With r2SCAN+rVV10, we obtain for FePd4 (I4/m) a shear modulus μ of 59 GPa and an elastic modulus of 160 GPa.
With r2SCAN, with the LDA for the positron, we obtain for AlSiCN (#156) a positron lifetime in the defect-free lattice of 148 ps.
With r2SCAN meta-GGA, we obtain for ZrTi2N2 (#166) a calculated Eg of 0.00 eV.
With r2SCAN meta-GGA, we obtain for the (210) surface plane of Sc3PN (#62) a surface energy per unit area of 1.66 J/m^2.